Formula & System & Functional & Remark & Result \\
\hline
Si(100)-(2×1), with one F on each dimer atom & one impact of a neutral 50 eV Ar atom, incident at 75° from the normal, on a line that passes 1.24 Å from F 1.5 Å above the top and 0.74 Å from F 1.5 Å above the top, slab at 0 K, depths below the host's highest atom, negative above it & r2SCAN molecular dynamics & one trajectory, not a mean & distance from the impinging particle to its closest neighbor after 0.8 fs of simulation time 3.24 angstrom; distance from the impinging particle to its closest neighbor after 5 fs of simulation time 2.82 angstrom; distance from the impinging particle to its closest neighbor after 9.2 fs of simulation time 2.50 angstrom; distance from the impinging particle to its closest neighbor after 13.4 fs of simulation time 2.33 angstrom; distance from the impinging particle to its closest neighbor after 17.6 fs of simulation time 2.35 angstrom; distance from the impinging particle to its closest neighbor after 21.8 fs of simulation time 2.56 angstrom \\
pristine Si₀.₅Ge₀.₅(100) in the p(2×2) asymmetric-dimer configuration & one impact of a neutral 50 eV Ar atom, perpendicular impact on a slab at 0 K, lateral offsets of 0.68 Å from Ge lying 4.4 Å below the uppermost host atom and 1.25 Å from Si lying 5.8 Å below it, depth negative above that atom & r2SCAN molecular dynamics & one trajectory, not a mean & distance from the impinging particle to its closest neighbor after 536.8 fs of simulation time 2.74 angstrom \\